wurtzite-phase GaN in which phosphorus occupies 2.08% of the anion positions, lowest unconstrained ferroelectric switching pathway identified for 48 f.u., Ga<sub>48</sub>PN<sub>47</sub> supercell, zero external stress | r2SCAN+rVV10 | cell volume per cation at the saddle point 23.53 Å3 | c/a ratio at the transition state 1.654 | computed energy gap (at the transition state) 2.1 eV
amorphous In<sub>2</sub>O<sub>3</sub>, O atom (bonded to 3 In; to 4 In without the defect; 3.04 Å from the defect) at interstitial H (charge -1; as a hydroxyl; nearest metals In at 2.6 Å, In at 2.7 Å, In at 2.7 Å, In at 2.7 Å and In at 2.9 Å) | DFT (r2SCAN) (remark: such values missed their lab check; a learned potential made the glass; it may ionize in a larger cell; metals trap two of the electrons, and in HSE06 such forms are almost never as stable as charge +1) | ¹⁷O NMR quadrupolar coupling parameter C_Q 4.93 MHz | EFG asymmetry parameter η 0.46
an extra Y atom in organosilicate glass (SiCOH) with one methyl group to each Si, charge +1, mean over cells | DFT (r2SCAN) (remark: not checked against measurements; the glass is a bond-switching model; a saddle is unconfirmed; a lower path may be missing) | overall barrier to travel 10 Å from the most stable position 4.53 eV
adsorbate-free Cu(111), Sb atom (bonded to 3 N, and to 2 Cu of the surface) of intact adsorbed Sb(NMe2)3, areal coverage of 1.14 per square nanometer | r2SCAN ΔSCF on r2SCAN+rVV10 geometries (remark: not checked against measurements) | core-level Sb 3d5/2 binding-energy shift (relative to Sb bonded to 3 N in gaseous Sb(NMe2)3, after adding the adsorbate-free surface's work function) -1.93 eV | initial-state part of the Sb 3d5/2 shift (relative to Sb bonded to 3 N in gaseous Sb(NMe2)3, after adding the adsorbate-free surface's work function) 0.89 eV | final-state (screening) part of the Sb 3d5/2 shift (relative to Sb bonded to 3 N in gaseous Sb(NMe2)3, after adding the adsorbate-free surface's work function) -2.82 eV
HfZrO<sub>4</sub> in Pc, C–Sc complex (CO–ScHf), polar orthorhombic phase, Hf and Zr in alternate (001) planes, charge +2, spin 1/2, on the O site with 1 Hf and 2 Zr at a mean 2.11 Å, about C1 symmetry, nucleus: O with 1 C at 1.41 Å, 2 Zr at 2.19 to 2.35 Å and 1 Hf at 2.25 Å, 1.41 Å from the atom with the most spin | PBEsol on HSE06 geometries | ¹⁷O isotropic hyperfine coupling constant -3.31 MHz | axial component of the ¹⁷O hyperfine tensor, (A∥ − A<sub>iso</sub>)/2 -10.8 MHz | ¹⁷O NQCC -6.00 MHz | spin-up minus spin-down electron count in the atom's Voronoi cell 0.067 electrons
amorphous In-Ga-Zn oxide (In:Ga:Zn = 1:1:2), hydroxyl's O at interstitial H (charge -1; with two electrons trapped on metals) | HSE06 on r2SCAN geometries (remark: such values missed their lab check; a learned potential made the glass; most sites may ionize in a larger cell; some sites aren't minima in HSE06; most sites include a lasting rearrangement of the glass; most sites are probably less stable than at charge +1) | mean magnitude of the ¹⁷O quadrupolar coupling constant C_Q over the 12 sites coordinated by 1 In and 2 Zn 5.42 MHz | site-averaged ¹⁷O quadrupolar coupling magnitude abs(C_Q) over 4 sites bonded to 3 Zn 4.85 MHz
the reaction Ni(EtCp)2(g) + 28 O3(g) → Ni(s) + 14 CO2(g) + 9 H2(g) + 28 O2(g) | rev-vdW-DF2 (remark: this method missed its lab check, putting depositions too far uphill) | reaction energy without zero-point or thermal corrections -92.02 eV | Gibbs free energy of reaction at 200 °C and 1 bar partial pressure of each gas -107.20 eV | Gibbs free energy of reaction at 300 °C and 1 bar partial pressure of each gas -110.14 eV | Gibbs free energy of reaction at 400 °C and 1 bar partial pressure of each gas -113.04 eV
fluorinated α-Al2O3(0001), with 15.3 bridging F per nm², after adsorbing 4.4 HF per nm², removal of one surface atom as AlF3(g), 1.37 nm² cell | r2SCAN+rVV10 (remark: not checked against measurements; a rebuilt layer, which a real surface needn't reach; an upper bound) | ΔE<sub>removal</sub> at the most favorable site found, with any ligands drawn from the surface 3.28 eV
amorphous In-Ga-Zn oxide (In:Ga:Zn = 2:1:2), O atom (of a hydroxyl; neighbours Zn at 1.96 Å (which has 4 O), Zn at 1.96 Å (4 O), Zn at 2.19 Å (5 O); H at 0.978 Å; 0.98 Å from the defect) at interstitial H (charge +1; as a hydroxyl; nearest metals Zn at 2.4 Å, Zn at 2.5 Å, Zn at 2.5 Å, In at 2.6 Å and In at 3.0 Å) | LAK ΔSCF on r2SCAN geometries (remark: a learned potential made the glass; includes a lasting rearrangement of the glass; without the cell's charged background, about 0.2 eV higher per unit of positive charge) | ΔE<sub>B</sub>(O 1s) with respect to the pristine-film O average 1.53 eV
the reaction Ir(CH2CHCH2)3* → Ir(CH2CHCH2)2* + CH2CHCH2* on Ir(211) precovered with 2.2 CH2CHCH2 per nm², 1.82 nm² cell | rev-vdW-DF2 (remark: this method missed its lab check on clean surfaces' barriers) | forward activation barrier from the adsorbed reactant 0.39 eV | transition-state energy relative to the gas-phase reactant -2.29 eV | change in transition-state energy from the clean surface, with both energies relative to the gas 3.02 eV
tetragonal SrTiO<sub>3</sub>, Al–vacancy complex (AlTi–VO), charge: +2 e, spin: 1/2, site: O (coordination 4 Sr + 2 Ti, d<sub>avg</sub> = 2.49 Å), approx. symmetry: C1 | DD-PBE0 on HSE06 geometries (remark: some of the distortion may be the host's own) | spin population summed over all Al atoms -0.01 electrons | spin population summed over all O atoms 1.04 electrons | spin population summed over all Sr atoms -0.01 electrons | spin population summed over all Ti atoms -0.02 electrons
rhombohedral BaTiO<sub>3</sub> in R3m, Mo at the Ba position (MoBa) | DFT (r2SCAN) (remark: the spin is unsure; this charge state isn't settled) | m<sub>loc</sub>(Mo), q = +3, PAW-sphere projection 0.86 μ_B | m<sub>loc</sub>(Mo), q = +2, PAW-sphere projection 1.68 μ_B | m<sub>loc</sub>(Mo), q = +1, PAW-sphere projection 2.51 μ_B
amorphous InGaZnO<sub>4</sub> with 6.9 OH/nm², those unreacted O-H bonds that were held in place (2 per cell) around the step O-HfCl3* + H2O → O-HfCl2(OH)* + HCl (earlier: HfCl4 binds at O-H and loses Cl as HCl), A<sub>cell</sub> = 1.2 nm² | finite-field PBEsol (remark: not checked against measurements; one small patch, and a learned potential made the glass; other bonds also changed, which the equation doesn't show; the product may have lower forms; each bond is taken as a local mode) | total infrared stretching intensity after the reaction step, polarised perpendicular to the surface 25 km/mol
diffusion of the pair of substitutional Ru and a vacancy on Cu sites along the (112)[1-10] symmetric tilt grain boundary in θ-CuAl2 | RPBE (remark: not checked against measurements) | energy of the defect at the boundary minus that of the same defect in bulk CuAl<sub>2</sub> -1.36 eV
HfO<sub>2</sub>(-111) (monoclinic, clean surface), surface Hf atom (bonded to 6 O, and to O of the adsorbate; 1.1 Å below the adsorbate-free surface's top heavy atom; one of 3 alike) beside the adsorbed product of the step Ti(OiPr)4 → Ti(OiPr)3* + OiPr*, areal coverage of 0.76 per square nanometer | r2SCAN+rVV10 (remark: the product may have lower forms) | distance from Hf to its nearest bonded O neighbour 2.06 Å | largest bonded Hf–O distance 2.21 Å | length of the Hf-O bond to the adsorbed species 2.25 Å
near-interface oxygen vacancy in the Al<sub>2</sub>O<sub>3</sub>/In-terminated InP(001) stack, 5.8 Å into the amorphous Al2O3 from interface 2, the lower cation-terminated (001) face of InP against Al2O3, at a site bonded to 3 Al | DFT (r2SCAN) (remark: one site in one model; a nearby site is lower; a lower state of another sort isn't counted; not converged with the cell's size; a lower structure may be missing; the same calculation in HSE06 missed its lab check) | thermodynamic charge transition level ε(+2/+1) referenced to the InP valence band maximum 0.53 eV